ThCuAsSe (space group P-3m1) was studied in r²SCAN, where its formation energy equals -1.2 eV/atom.
Within HSE06, LuIrO4 (space group Pnnm) is found to have a formation energy of -1.9 eV/atom.
Au₂SbI (space group C2/m) was studied in r²SCAN+rVV10, where its formation energy equals 0.0 eV/atom.
RhC3O6 (space group R-3) (no spin) was studied in r²SCAN+rVV10, where its formation energy equals -1.1 eV/atom.